Fe2CoGe (space group F-43m), Ni substituting for Fe (next to 4 Co and 4 Fe), 1 in 16 / r²SCAN / cell parameter a: 5.687 angstrom / average of the 8 shortest interatomic distances from the doping site: 2.448 angstrom / change in average atomic volume: -0.096 %
Cs₃NaTe₄ (space group Immm, No. 71) / r²SCAN / cell parameter a: 5.849 angstrom / b lattice parameter: 6.623 angstrom / unit-cell parameter c: 20.61 angstrom / density: 3.877 g/cm^3 / mean NN distance: 3.266 angstrom / smallest interatomic separation: 2.784 angstrom
Mg₅Sc₃ (space group Cmmm, No. 65), Zr substituting for Sc (Zr(Sc)) (14-fold site), 1 of 12 replaced / r²SCAN / cell parameter a: 7.318 angstrom / b lattice parameter: 10.03 angstrom / unit-cell parameter c: 4.989 angstrom / average of the 14 shortest interatomic distances from the doping site: 3.291 angstrom / change in average atomic volume: -0.539 %
In3GaP4 (space group Pm), Fe substituting for Ga, 1 in 4 / r²SCAN / cell parameter a: 6.714 angstrom / b lattice parameter: 4.084 angstrom / unit-cell parameter c: 7.080 angstrom / average of the 4 shortest interatomic distances from the doping site: 2.379 angstrom / change in average atomic volume: -0.182 %
CaNiO3 (space group R-3c), Y substituting for Ca, 1 in 8 / r²SCAN / cell parameter a: 5.300 angstrom / unit-cell parameter c: 12.40 angstrom / average of the 3 shortest interatomic distances from the doping site: 2.261 angstrom / change in average atomic volume: 0.172 %
CoInS₃Ti (space group P2₁/m, No. 11), Cd substituting for Ti (Cd(Ti)), 1 of 6 replaced / GGA-PBEsol / cell parameter a: 8.160 angstrom / b lattice parameter: 3.473 angstrom / unit-cell parameter c: 8.550 angstrom / average of the 8 shortest interatomic distances from the doping site: 2.712 angstrom / change in average atomic volume: 1.447 %
GeHf₂ (space group I4/mcm, No. 140), Al substituting for Ge (Al(Ge)), 1 of 8 replaced / r²SCAN / cell parameter a: 6.629 angstrom / unit-cell parameter c: 5.273 angstrom / average of the 10 shortest interatomic distances from the doping site: 2.795 angstrom / change in average atomic volume: 0.605 %
Au5Ag (space group P4/mmm) / r²SCAN / cell parameter a: 2.924 angstrom / unit-cell parameter c: 12.27 angstrom